Calculated properties

Formula  Space group  System  Functional  Remark  Result
orthorhombic ordered Hf0.5Zr0.5VRe  Pmma, #51  2/2 SL  PET-OMAD-S (machine-learned potential)  -  formation energy per atom -0.3 eV/atom
GaTe  -  ultrathin sheet, 2L, parallel orientation, Te eclipsing Te  PBE+D3(BJ)  -  interlayer binding energy of the bilayer 0.188 J m-2
MoSeTe  -  sheet, two layers, turned 180°, Te over a hollow  LDA  doubtful  ionisation energy 5.5 eV
trigonal ordered AlAs0.5P0.5  P3m1, #156  2/2 SL  r2SCAN  -  cell volume per atom 22 A^3/atom
BiSbSeTe2  -  ultrathin sheet, 2L, parallel orientation, Te eclipsing Te  PBE+D3(BJ)  -  interlayer binding energy of the bilayer 0.243 J m-2
orthorhombic CrNi3  Pmmn, #59  -  MACE-MPA-0 (machine-learned potential)  not the ground state  isotropic shear modulus μ (Hill approximation) 100.8 GPa; Young's modulus (Voigt–Reuss–Hill average) 258.9 GPa; highest zone-center phonon frequency of the computed cell 267.9 cm⁻¹; Poisson's ratio νH in the Hill approximation 0.285; polycrystalline longitudinal elastic wave velocity vl 6.272 km s⁻¹; aggregate shear-wave velocity VS 3.440 km s⁻¹
monoclinic ordered Mg0.5Cd0.25Zn0.25Se0.5S0.5  Cm, #8  4/4 SL  PBEsol  -  orientationally averaged effective hole mass (harmonic average) 0.592 m_e
monoclinic BrClCuLi  Pm, #6  1/1 SL  PBEsol  -  cell volume per atom 21 A^3/atom
monoclinic AgCuNiSn  Pm, #6  4/4 SL  LDA  doubtful: it includes the strain energy of another functional's geometry  formation energy per atom 0.0 eV/atom
MgZnCd2O4  Pm  2 + 2 superlattice  revPBE+D3(BJ)  doubtful: it includes the strain energy of another functional's geometry  formation energy per atom -1.4 eV/atom
monoclinic MgO3Si  C2/m, #12  -  revPBE  doubtful  orientationally averaged effective hole mass (harmonic average) 8.486 m_e
I2Pb  -  ultrathin sheet  PBE+D3(BJ)  -  ionisation energy 6.3 eV
rhombohedral CHfNTa  R3m, #160  -  PBE  -  cell volume per atom 12 A^3/atom
trigonal Al3AsSb2  P3m1, #156  -  PET-OMat-S (machine-learned potential)  -  isotropic shear modulus μ (Hill approximation) 30.72 GPa; Young's modulus (Voigt–Reuss–Hill average) 77.18 GPa; elastic constant C11 98.00 GPa; elastic constant C12 32.60 GPa; elastic constant C13 26.02 GPa; elastic constant C33 109.9 GPa
tetragonal PbSSnTe  P4/mmm, #123  -  PBE  doubtful: it includes the strain energy of another functional's geometry  formation energy per atom -0.3 eV/atom
In2AlBN4  P3m1  1 + 1 superlattice  PET-OMAD-S (machine-learned potential)  -  cell volume per atom 12 A^3/atom